Simulation summary

Compound & Symmetry & Case & Theory & Result \\
\hline
GaNbO$_{4}$ & No. 12 & (010) plane strained biaxially by +4.5%, remaining dimensions unchanged & PBEsol & lowest optical phonon at the zone centre (negative if imaginary) 109.1 cm⁻¹ \\
Cu$_{2}$InGaTe$_{4}$ & No. 121 & (001) biaxial strain, ε = +1% & PBEsol & lowest optical phonon at the zone centre (negative if imaginary) 48.56 cm⁻¹ \\
Ti3Pt3PbSi2 & Imm2 & - & PBEsol & lowest optical phonon at the zone centre (negative if imaginary) 89.37 cm⁻¹ \\
Ag$_{2}$LaAs$_{2}$ & No. 164 & - & HSE06 & lowest optical phonon at the zone centre (negative if imaginary) 61.42 cm⁻¹ \\
YBS$_{3}$ & No. 12 & - & r2SCAN & lowest optical phonon at the zone centre (negative if imaginary) 104.1 cm⁻¹; mean electronic relative permittivity 6.802; long-wavelength refractive index (mean over directions) 2.608 \\
Mg$_{2}$Zn$_{2}$SSe$_{3}$ & No. 160 & in the unit cell of Cd$_{2}$Zn$_{2}$SSe$_{3}$ & PBEsol & lowest optical phonon at the zone centre (negative if imaginary) 41.44 cm⁻¹ \\
YZr$_{2}$N$_{3}$ & No. 139 & - & SevenNet-0 (machine-learned potential) & lowest optical phonon at the zone centre (negative if imaginary) 125.6 cm⁻¹ \\
ScV$_{5}$ & No. 65 & in the unit cell of ScMo$_{5}$ & PET-OMAD-S (machine-learned potential) & lowest optical phonon at the zone centre (negative if imaginary) 79.21 cm⁻¹ \\